First-principles data

* clean C54-TiSi₂(001), surface Ti atom (bonded to 8 Si, and to Cl of the adsorbate; level with the adsorbate-free surface's top heavy atom; one of 2 alike) beside intact adsorbed SiHCl3, coverage 0.64 per nm²: PBEsol ΔSCF on r²SCAN+rVV10 geometries (remark: its lab check passed, but had no case like this; the thin slab distorts; the surface is metastable, as it has a lower form; its calibration, in a metal, may not carry over; at best metastable, as a reacted form is lower) Ti 2p3/2 binding energy (referenced to the Fermi level, calibrated to one measured line) 453.83 eV
* clean TiN(100), surface Ti atom (bonded to 5 N, and to O of the adsorbate; level with the adsorbate-free surface's top heavy atom) beside intact adsorbed N2O, coverage 0.86 per nm²: PBEsol ΔSCF on r²SCAN+rVV10 geometries (remark: its lab check passed, but had no case like this; its calibration, in a metal, may not carry over; at best metastable, as a reacted form is lower) Ti 2p3/2 binding energy (referenced to the Fermi level, calibrated to one measured line) 455.09 eV
* hydroxyl-covered anatase TiO₂(001) with a terminal OH density of 4.7 × 10¹⁴ cm⁻², Ti atom (in C4H13N2OTi; bonded to 2 N and O, and to 2 O of the surface) of the adsorbed product of the step O-Ti(NMe2)3* + H2O → O-Ti(NMe2)2(OH)* + HNMe2 (earlier: Ti(NMe2)4 binds at O-H and loses NMe2 as HNMe2), coverage 0.78 per nm²: HSE06 ΔSCF on r²SCAN+rVV10 geometries (remark: its lab check passed, but had no case like this; the real surface's full reconstruction is left out; its calibration, in a metal, may not carry over; the product may have lower forms; less sure for a transition metal in a compound) titanium 2p3/2 ionisation energy referred to the adsorbate-free surface's vacuum level after calibration against a single measured line 461.75 eV
* amorphous HfO2 between TiN(001) electrodes, Ti atom (bonded to 5 N at 1.97 to 2.13 Å; in the electrode's outer plane) in a stack: PBEsol ΔSCF on r²SCAN geometries (remark: atoms' shifts narrowly missed their lab check; one small model of the interface; the stack has a lower, rebuilt form) Ti 2p3/2 binding energy relative to the Fermi level, calibrated to one measured line 455.41 eV, Ti 2p binding energy shift relative to the average peak position in the electrode interior -0.20 eV, initial-state ΔBE(Ti 2p) vs. mean line in the electrode interior -0.22 eV, final-state relaxation contribution to the Ti 2p binding-energy shift with respect to the average line inside the electrode 0.02 eV